| Formula | Case | Functional | Remark | Result |
|---|---|---|---|---|
| the gas-phase ion-pair formation e⁻ + CaF → Ca⁺ + F⁻ + e⁻ | - | ωB97M-V//ωB97X-D3(BJ) | not checked against measurements | thermodynamic threshold (T = 0 K) 8.16 eV |
| CCHCC* dissociation into CHC* and C2* on Ru(10-15) | - | harmonic transition-state theory on r²SCAN+rVV10//rev-vdW-DF2 | the same calculation in rev-vdW-DF2 missed its lab check on barriers | log10 k_fwd (s⁻¹) at 200 °C 6.9; log10 k_fwd (s⁻¹) at 300 °C 7.9; log10 k_fwd (s⁻¹) at 400 °C 8.7; log10 of the reverse rate coefficient in s⁻¹ per surface site at 300 °C, for unit coverages of the reacting species -2.6 |
| SiH3SiH2SiH2* on Si-terminated C54-TiSi2(111) precovered by Cl* at 10.3 nm⁻² | in-plane cell area 1.36 nm² | optB88-vdW//rev-vdW-DF2 | the same calculation in rev-vdW-DF2 missed its lab check on clean surfaces; the surface itself rearranges; the layer rearranges into a lower form than its reference; the layer has a lower arrangement that the search missed; may include a further rebuilding of the surface | formation energy w.r.t. SiH4(g) + H2(g) 0.26 eV; change in adsorption energy relative to the clean surface (positive = weaker binding) 0.87 eV |
| aqueous Ga-O scission with the HF/H3O⁺ pair as the etchant (Ga(OH)F(H2O)-OGa(OH)2(H2O) cluster for Ga2O3) | 3 additional explicit water molecules, 1 M preassociated etchant, incoming ligand binds to the metal first | B3LYP-D4/C-PCM | this method missed its lab check; the metal has fewer neighbors than in many solids, so may react far more easily than its film; the metal may hold too few waters; ωB97M-V's barriers on metals are below measured ones; forms with a further bridge, which can be much lower, were left out | Gibbs free energy at 25 °C of the upper point relative to the lower point (points taken from the ωB97M-V barrier) 37.8 kJ mol⁻¹ |
| gas-phase dissociative ionization e⁻ + SnMe3(NC4H8) → SnMe3⁺ + NC4H8 + 2 e⁻ | ligand: pyrrolidino | ωB97M-V//ωB97X-D3(BJ) | not checked against measurements | thermodynamic threshold (T = 0 K) 9.00 eV |
| adsorbed MoOCl4 on clean Cu2O(111) | coverage 0.81 per nm², reacted: split into MoOCl3 (on Cu and O) and Cl (on Cu), 1 Mo-Cl bond opened | r²SCAN+rVV10 | not checked against measurements; the surface is metastable, as it has a lower form; other products may be lower | reaction energy for chemisorption from the gas, with reaction at the surface (negative = exothermic) -4.54 eV |
| decomposition of surface-bound CFO to surface-bound CF and oxygen adatom on Rh(111) | - | harmonic transition-state theory on rev-vdW-DF2 | this method missed its lab check on barriers | log10 k_fwd (s⁻¹) at 200 °C -3.1; log10 k_fwd (s⁻¹) at 300 °C -0.3; log10 k_fwd (s⁻¹) at 400 °C 1.6; log10 of the reverse rate coefficient in s⁻¹ per surface site at 300 °C, for unit coverages of the reacting species -2.4 |
| OH-covered bixbyite-type In2O3(111) with 3.4 nm⁻² bridge-bonded OH, after one-for-one Br-for-OH exchange of 0.6 OH nm⁻² | surface area of 1.78 nm² per cell | r²SCAN+rVV10 | from a provisional projection | ICOHP(Br-In), mean for added Br bonded to 2 In -2.59 eV; mean Br-In bond order (ICOBI) for added Br bonded to 2 In 0.39 |
| vacancy-compensated Sc-doped ZrO2 (monoclinic, P21/c) with 18.8% Sc on cation sites and 4.69% vacancies on O sites | zero stress, one Zr26Sc6O61 special quasirandom structure (SQS) | HSE06 on r²SCAN+rVV10 geometries | not checked against measurements; a more distorted form of the stress-free polar phase is lower | E − E_Pca2_1 -82.5 meV per formula unit |
| the gas-phase reaction BiCl2(SMe) → BiCl2 + SMe | - | r²SCAN-D4//PBE0-D3(BJ) | not checked against measurements | bond strength as the dissociation enthalpy at T = 298 K 211.8 kJ mol⁻¹ |
| additional molybdenum atom in the amorphous GeSe2 matrix | charge q = +1, E_F − E_VBM = E_g/2, mean of the per-cell minimum-energy sites | DD-PBE0 on r²SCAN geometries | not checked against measurements; a learned potential made the glass; the guest binds to a flaw of the glass in some cells; the glass settled further in some cells | solution energy relative to a free molybdenum atom -5.33 eV |
| fcc copper | r²SCAN geometry | HSE06 + Boltzmann transport with a constant mean free path | not checked against measurements | three-axis-averaged transverse orbital Δρ/ρ(0) at Bℓ = 100 T nm (ℓ the mean free path) 0.028 %; three-axis-averaged transverse orbital Δρ/ρ(0) at Bℓ = 1000 T nm (ℓ the mean free path) 1.9 %; longitudinal orbital MR (three-axis average, field × mean free path = 100 T nm) 0.061 %; longitudinal orbital MR (three-axis average, field × mean free path = 1000 T nm) 4.4 % |
| CoCp2 adsorbed on dried amorphous SiO2, with strained, exposed Si and 1.4 free OH per nm² | adsorbed without dissociation, 0.69/nm² | ωB97M-V//r²SCAN+rVV10 | the same calculation in r2SCAN+rVV10 missed its lab check; one small patch, and a learned potential made the glass; the surface is metastable, as it has a lower form | E_ads (negative for stable adsorption) -0.73 eV |
| non-crystalline InGaZnO4 | O atom (bonded to 2 In and 2 Ga; 3.26 Å from the defect) at interstitial H (charge -1; as a hydroxyl; nearest metals Ga at 2.3 Å, In at 2.8 Å, In at 2.9 Å, In at 3.2 Å and In at 3.3 Å) | LAK on r²SCAN geometries | such values missed their lab check; a learned potential made the glass; it may ionize in a larger cell; metals trap two of the electrons, and in HSE06 such forms are almost never as stable as charge +1 | C_Q (e²qQ/h) of ¹⁷O 2.23 MHz |
| W(110) (clean surface) | reaction [C5H14NSi]* + Zr(NMe2)4 → NMe2* + [C5H14NSi]Zr(NMe2)3* (Zr(NMe2)4 = tetrakis(dimethylamido)zirconium) at a full inhibitor layer of (dimethylamino)trimethylsilane (bound by SiMe3(NMe2) → SiC5H14N* + ½ H2; 2.0 per nm²), A = 1.48 nm² per cell | rev-vdW-DF2//r²SCAN+rVV10 | not checked against measurements | TS energy relative to separated reactants 1.68 eV; surface reaction barrier starting from the adsorbed state 2.25 eV; adsorbed-product state energy with respect to the isolated reactants 0.33 eV |
| missing O atom with N added, near the boundary of amorphous HfO2 on amorphous In3GaZn2O8 | 6.4 Å from interface 1 on the amorphous In3GaZn2O8 side | HSE | one site in one model; a lower structure may be missing; not checked against measurements | energy released on binding a free N atom, with the Fermi level at the conduction-band minimum of amorphous In3GaZn2O8 2.82 eV |